First-principles data

crystal, symmetry, case, theory, remark, result
Al3Ga3S6TeSe2, "Cm, #8", +1% biaxial strain in the (001) plane, HSE06 hybrid DFT, -, longest distance from Te to its first shell of neighbours 2.525 Å; strain normal to the (001) plane -0.645 %
In2Te3, Cmc21, -, HSE06+D3, -, longest distance from Te to its first shell of neighbours 3.066 Å
BeCdHg4Zn2Te8, Cm, at 4 GPa, r2SCAN meta-GGA, -, longest distance from Te to its first shell of neighbours 2.802 Å; change in volume -7.597 %
C6H14P4O4Te2, "P-1, #2", -1.2% biaxial strain in the (001) plane, rVV10, -, longest distance from Te to its first shell of neighbours 2.050 Å; strain normal to the (001) plane 0.999 %
SeTe, "C2/m, #12", -2% biaxial strain in the (001) plane, r2SCAN+D3(BJ), -, longest distance from Te to its first shell of neighbours 2.921 Å; strain normal to the (001) plane 2.357 %
ordered WSe1.25Te0.75, "Cm, #8", +3.6% uniaxial strain along [010], r2SCAN+D3(BJ), -, longest distance from Te to its first shell of neighbours 2.730 Å; mean transverse strain -0.702 %
beta-tellurium(IV) oxide, -, -4.5% biaxial strain in the (001) plane, HSE06+D3, -, longest distance from Te to its first shell of neighbours 2.119 Å; strain normal to the (001) plane 3.973 %
Cd6S2Se3Te, "Pm, #6", -0.8% uniaxial strain along [001], r2SCAN meta-GGA, -, longest distance from Te to its first shell of neighbours 2.797 Å; mean transverse strain 0.252 %
Sn4S3Te, Cmmm, at 8 GPa, r2SCAN meta-GGA, -, longest distance from Te to its first shell of neighbours 2.974 Å; change in volume -11.15 %
TeSeO4, Ima2, -, r2SCAN meta-GGA, -, longest distance from Te to its first shell of neighbours 2.225 Å
ZrSnTe10, "Amm2, #38", at 6 GPa, r2SCAN+rVV10, -, longest distance from Te to its first shell of neighbours 3.942 Å; change in volume -16.40 %
Al5Sb3Te3, "Pmm2, #25", +1.5% biaxial strain in the (001) plane, HSE06 hybrid DFT, -, longest distance from Te to its first shell of neighbours 2.706 Å; strain normal to the (001) plane -1.290 %
Lu4AsTe3, "Cmmm, #65", at 1.5 GPa, r2SCAN meta-GGA, doubtful, longest distance from Te to its first shell of neighbours 3.185 Å
Zr2TaS5Te, "Cm, #8", -0.5% biaxial strain in the (001) plane, r2SCAN+D3(BJ), -, longest distance from Te to its first shell of neighbours 2.894 Å; strain normal to the (001) plane 0.287 %
Be4Mg2SeTe5, "Cm, #8", at 2 GPa, r2SCAN meta-GGA, -, longest distance from Te to its first shell of neighbours 2.740 Å; change in volume -3.489 %
Zn6Hg2S6TeSe, Imm2, -1.6% biaxial strain in the (001) plane, HSE06 hybrid DFT, -, longest distance from Te to its first shell of neighbours 2.591 Å; strain normal to the (001) plane 1.953 %